Simulation summary

| Crystal | Space group | Method | Remark | Result |
|---|---|---|---|---|
| Cu3PtGa4 | P4/mmm | PET-OMat-S (machine-learned potential) | doubtful: the cell is unstable against strain in DFT | elastic modulus C11 131.1 GPa; elastic modulus C12 89.76 GPa; elastic modulus C13 85.60 GPa; elastic modulus C33 117.4 GPa; elastic modulus C44 -4.83 GPa |
| Ti4MoIr3 | P4/mmm | PBEsol | doubtful: the cell is unstable against strain in DFT | elastic modulus C11 212.8 GPa; elastic modulus C12 293.2 GPa; elastic modulus C13 163.6 GPa; elastic modulus C33 382.4 GPa; elastic modulus C44 65.68 GPa |
| ZnGe2 | Fm-3m, cubic | PET-OMat-S (machine-learned potential) | - | elastic modulus C11 72.16 GPa; elastic modulus C12 55.91 GPa; elastic modulus C44 -110.7 GPa |
| ZnCd2CaTe4 | R3m, rhombohedral | PBEsol | doubtful: the cell is unstable against strain in DFT | elastic modulus C11 51.15 GPa; elastic modulus C12 30.78 GPa; elastic modulus C13 26.63 GPa; elastic modulus C33 67.52 GPa; elastic modulus C44 -7.38 GPa |
| TiHf2N2 | R3m, rhombohedral | PET-MAD-S 1.6 (machine-learned potential) | - | elastic modulus C11 287.6 GPa; elastic modulus C12 80.78 GPa; elastic modulus C13 97.98 GPa; elastic modulus C33 369.4 GPa; elastic modulus C44 7.04 GPa |
| Zr2Ir3Ga2 | R-3m | PBEsol | doubtful: the cell is unstable against strain in DFT | elastic modulus C11 263.6 GPa; elastic modulus C12 167.7 GPa; elastic modulus C13 124.0 GPa; elastic modulus C33 286.2 GPa; elastic modulus C44 -2.99 GPa |
| VTaTi2Ge2 | P-4m2, tetragonal | PBEsol | doubtful: the cell is unstable against strain in DFT | elastic modulus C11 186.3 GPa; elastic modulus C12 202.0 GPa; elastic modulus C13 88.85 GPa; elastic modulus C33 338.9 GPa; elastic modulus C44 75.87 GPa |
| ordered Sn0.5Ge0.5As | I-42d, tetragonal | PET-MAD-S 1.6 (machine-learned potential) | doubtful: it relaxed to a cell whose proportions differ from the given one's by over 8% | elastic modulus C11 83.62 GPa; elastic modulus C12 62.43 GPa; elastic modulus C13 32.12 GPa; elastic modulus C33 29.05 GPa; elastic modulus C44 12.36 GPa |
| titanium tritelluride (TiTe3) | P4/mmm, tetragonal | SevenNet-0 (machine-learned potential) | - | elastic modulus C11 77.61 GPa; elastic modulus C12 77.70 GPa; elastic modulus C13 19.19 GPa; elastic modulus C33 129.2 GPa; elastic modulus C44 6.60 GPa |
| ZnCa2Te3 | P-3m1, trigonal | PET-MAD-S 1.6 (machine-learned potential) | - | elastic modulus C11 56.44 GPa; elastic modulus C12 43.97 GPa; elastic modulus C13 29.67 GPa; elastic modulus C33 76.66 GPa; elastic modulus C44 18.72 GPa |
| KAgH2F4 | I422 | PET-MAD-S 1.6 (machine-learned potential) | - | elastic modulus C11 46.33 GPa; elastic modulus C12 64.02 GPa; elastic modulus C13 30.72 GPa; elastic modulus C33 65.25 GPa; elastic modulus C44 9.14 GPa |
| CuNiPtHf | F-43m, cubic | PBEsol | doubtful: the cell is unstable against strain in DFT | elastic modulus C11 152.3 GPa; elastic modulus C12 212.5 GPa; elastic modulus C44 69.27 GPa |